Simulation summary

Q: What does r2SCAN+rVV10, from the Fermi surface give for tetragonal Bi₂PdLa in #129?
A: The ⟨ωp⟩ is 3.79 eV.

Q: What does r²SCAN give for rhombohedral AlBe₄C₃ in #166?
A: The atomic volume is 7.4 Å³/atom.